gaseous PF2Br (name: bromodifluorophosphine) was studied in ωB97X-D3(BJ), where its P-F distance (center to ligand) equals 1.579 Å, its P-Br distance equals 2.212 Å, its Br-P-F angle equals 99 degrees and its F-P-F angle equals 98 degrees.